Calculated properties

crystal & symmetry & functional & remark & enthalpy of mixing ΔH$_{mix}$ from the C2 end members SnTaO$_{3}$ and GeTaO$_{3}$ [meV/atom] \\
\hline
SnGeTa₂O₆ & No. 5 & MACE-MPA-0 (machine-learned potential) & doubtful: the cell and its end members may not have kept one structure & -2.204 \\